r2SCAN gives CoInTiSe3 in P21/m a modulus of rigidity of 20.0 GPa, an elastic modulus of 48.9 GPa, a Poisson ratio of 0.22, a ρ of 5.54 g/cm^3, an incompressibility K of 25.5 GPa and a Ranganathan–Ostoja-Starzewski anisotropy index of 1.7.
r2SCAN predicts that YSc2P3 in P-3m1 has a modulus of rigidity of 66.6 GPa, an elastic modulus of 163 GPa, a Poisson ratio of 0.22, a ρ of 3.73 g/cm^3, an incompressibility K of 97.3 GPa and a Ranganathan–Ostoja-Starzewski anisotropy index of 0.31.
r2SCAN+rVV10 predicts that Au(AsF6)F in P21/c has a modulus of rigidity of 6.7 GPa, an elastic modulus of 17.8 GPa, a Poisson ratio of 0.32, a ρ of 5.18 g/cm^3, an incompressibility K of 15.1 GPa and a Ranganathan–Ostoja-Starzewski anisotropy index of 5.5.
r2SCAN gives SrTl2 in P63/mmc a modulus of rigidity of 20.9 GPa, an elastic modulus of 52.0 GPa, a Poisson ratio of 0.24, a ρ of 8.72 g/cm^3, an incompressibility K of 32.7 GPa and a Ranganathan–Ostoja-Starzewski anisotropy index of 0.52.